Calculated properties

compound, system, functional, remark, net Mo gain per ALD cycle at a substrate temperature of 100 °C [atoms/nm²], net Si gain per ALD cycle at a substrate temperature of 100 °C [atoms/nm²], net Mo gain per ALD cycle at a substrate temperature of 200 °C [atoms/nm²], net Si gain per ALD cycle at a substrate temperature of 200 °C [atoms/nm²], net Mo gain per ALD cycle at a substrate temperature of 300 °C [atoms/nm²], net Si gain per ALD cycle at a substrate temperature of 300 °C [atoms/nm²]
"thermal ALD of MoSi2 on Mo/Si-terminated tetragonal MoSi2(110) from MoCl4, then SiH3CH3", "doses: 10 Pa for 2 s then 100 Pa for 10 s, with 5 s purges", a mean-field microkinetic model on rev-vdW-DF2 (worse than guessing on published processes), "this model missed its lab check; saturation is unsure, as dense layers rebuild the surface; no growth of MoSi2, with solid C favoured; that may be false, as this functional puts deposition too far uphill", 0.00, 0.00, 0.00, 0.00, 0.00, 0.00